Simulation summary

## hexagonal SiC (4H, P6₃mc) containing 7.6×10²⁰ Te atoms/cm³ in place of 1.56% of the Si atoms, periodic array of neutral dopants, site beside 4 C (hexagonal), at the undoped r2SCAN lattice, site symmetry 3m, no spin-orbit coupling
r2SCAN results
remark: not checked against measurements; another form is close in energy, and other methods may prefer it; other states lie between the host-like edges
computed doped-minus-undoped band gap difference using the host-like band edges: 0.010 eV

## 3C-SiC (F-43m) containing 1.8×10²¹ cm⁻³ of substitutional As_Si (3.7% of the Si sublattice), periodic array of neutral dopants, at the undoped r2SCAN lattice, no spin-orbit coupling
r2SCAN results
remark: the same calculation in HSE06 missed its lab check
computed doped-minus-undoped band gap difference using the host-like band edges: -0.013 eV

## Ge:In (Fd-3m, [In] = 2.0×10²⁰ cm⁻³, 0.463% of Ge sites), periodic array of neutral dopants, at the undoped r2SCAN lattice, no spin-orbit coupling, conduction band edge taken at L
r2SCAN results
remark: the same calculation in HSE06 missed its lab check; the band edge that is followed isn't the host's outermost in this method
computed doped-minus-undoped band gap difference using the host-like band edges: -0.023 eV

## SnO2 (P42/mnm) with Sb on 6.25% of the Sn sites (1.7×10²¹ cm⁻³), periodic array of neutral dopants, at the undoped r2SCAN lattice, no spin-orbit coupling
r2SCAN results
remark: the same calculation in HSE06 missed its lab check
computed doped-minus-undoped band gap difference using the host-like band edges: -0.197 eV